Within r2SCAN+rVV10, a loss peak (mostly the O-H stretch of hydrogen-bonded OH bonded to Si) in the infrared difference spectrum (after less before, reacting groups only, field normal to the surface, 20 cm-1 line width) of the step Hf-O-H* + SiMe3(NMe2) → Hf-O-SiMe3* + HNMe2 (earlier: HfCl4 binds at O-H and loses Cl as HCl, then H2O replaces the grafted group's Cl with OH, releasing HCl (three times)) on α-cristobalite SiO2(101) with 4.9 single silanols per nm² (1.6 nm² cell) (remark: such values missed their lab check in r2SCAN+rVV10; the product may have lower forms) is found to have a harmonic wavenumber of 3333 cm-1.
Within DFT-PBEsol, the band of the bend of OH bonded to two Hf (mixed with the symmetric Hf-O stretch of OH bonded to two Hf; the 5th highest in wavenumber of 5 such; 2 modes per cell) at the reacting site before the step O-H* + MoO2Cl2 → O-MoO2Cl* + HCl on amorphous HfO2 with 6.7 OH per nm² (1.2 nm² cell) (remark: such values missed their lab check in r2SCAN+rVV10; one small patch, and a learned potential made the glass; less sure, as it couples to atoms that were held) is found to have a mean harmonic wavenumber weighted by IR intensity of 450 cm-1.
O on P's site next to O on P's site in zinc-blende GaP (F-43m) (charge +2, C2v symmetry, local vibrational mode: the 3rd highest of 6 found about its light atoms, shared by the defect's O and O) was studied in RPBE at r2SCAN's lattice (remark: may lie within the host's longitudinal optical band), where its harmonic mode frequency ω (64-site supercell, Brillouin zone sampled at one point) equals 392 cm-1.
The band of the bend of CH bonded to two C and Co (the 2nd highest in wavenumber of 6 such; one mode per cell) at the reacting site after the step CoCp(CO)2 → Co(C5H5)(CO)* + CO* on adsorbate-free Ru(0001) (simulation cell of 1.0 nm²) was studied in DFT-PBEsol (remark: such values missed their lab check in r2SCAN+rVV10; the product may have lower forms), where its harmonic wavenumber equals 1219 cm-1.
The band of the antisymmetric C-H stretch of CH3 bonded to C (4 modes per cell) at the reacting site after the step Ru(dmbd)(CO)3 → Ru(dmbd)(CO)2* + CO (dmbd = 2,3-dimethylbutadiene) on (0001)-oriented α-Al₂O₃ with a hydroxylated surface (15.3 bridging OH sites/nm²) (simulation cell of 1.4 nm²) was studied in rev-vdW-DF2 (remark: such values missed their lab check in r2SCAN+rVV10; the product may have lower forms), where its mean harmonic wavenumber weighted by IR intensity equals 3035 cm-1.
Mg_Si–Fᵢ in 4H-silicon carbide (4H polytype, charge -1, C1 but nearly Cs symmetry, local vibrational mode: the 2nd highest of 6 found about its light atoms, mostly of atoms other than the defect's F and Mg) was studied in RPBE at r2SCAN's lattice (remark: the structure changed as it relaxed; further local modes may be missing; may lie within the host's longitudinal optical band), where its harmonic wavenumber equals 980 cm-1.
Be_Ga–Si_Ga in wurtzite gallium nitride (P6₃mc) (charge 0, Cs symmetry, local vibrational mode: the 3rd highest of 9, mainly a stretch of N-Si) was studied in DFT (r2SCAN) (remark: may lie within the host's longitudinal optical band), where its harmonic wavenumber equals 767 cm-1, its harmonic LVM frequency ω with ³⁰Si instead of ²⁸Si as the defect Si atom equals 762 cm-1 and its mode wavenumber in the harmonic approximation (one N 1.79 Å from the defect's Si labelled as ¹⁵N rather than ¹⁴N) equals 755 cm-1.
Within r2SCAN+rVV10, the band of the antisymmetric N-H stretch of hydrogen-bonded NH2 bonded to Si (one mode per cell) at the reacting site after the step N-H* + RuCp2 → N-Ru(C5H5)* + CpH on β-Si₃N₄(0001) with 6.0 NH₂/nm² and 6.0 NH/nm² (simulation cell of 1.5 nm²) (remark: such values missed their lab check in r2SCAN+rVV10; the product may have lower forms) is found to have a harmonic wavenumber of 3569 cm-1 and a harmonic frequency with H replaced by D of 2629 cm-1.